Calculated properties

Calculations on neutral Ni$_{\mathrm{Al}}$ (next to 2 Al, 8 Cu and 2 Ti) in orthorhombic TiNiCu$_4$Al$_2$ in #47 (32-atom cell, from the pure elements) with HSE06 (remark: doubtful: it includes the strain energy of another functional's geometry) yield a defect formation energy of 0.0 eV.
Calculations on neutral O$_{\mathrm{i}}$ in trigonal Ir$_2$HgO$_6$ in #162 (27-atom cell, from the pure elements) with MACE-MPA-0 (machine-learned potential) yield a defect formation energy of 0.8 eV.
With r2SCAN+SOC, we obtain for neutral He$_{\mathrm{i}}$ in cubic Cr$_2$Ru in #227 (24-atom cell, Ru-rich) (remark: doubtful: it includes the strain energy of another functional's geometry) a defect formation energy of 5.2 eV.
Calculations on neutral v$_{\mathrm{Te}}$ (site 1 of 2) in tetragonal Sc$_4$SbTe$_3$ in #139 (32-atom cell, from the pure elements) with LDA (remark: doubtful: it includes the strain energy of another functional's geometry) yield a defect formation energy of 4.0 eV.
With PET-OMat-S (machine-learned potential), we obtain for neutral v$_{\mathrm{Zn}}$ in rhombohedral Sr$_2$Rh$_3$Zn in #166 (24-atom cell, from the pure elements) a defect formation energy of 2.0 eV.
With r²SCAN, we obtain for neutral v$_{\mathrm{O}}$ in trigonal BaPtBiO$_6$ in #149 (27-atom cell, from the pure elements) a defect formation energy of 1.0 eV.
Calculations on a neutral vanadium interstitial in rhombohedral Ag$_3$VS$_3$Se in #160 (32-atom cell, from the pure elements) with PBEsol yield a defect formation energy of 1.4 eV.
With r2SCAN+SOC, we obtain for a neutral Se interstitial in Ba3MgY3Se8 in R-3m (30-atom cell, from the pure elements) (remark: doubtful: it includes the strain energy of another functional's geometry) a defect formation energy of 0.5 eV.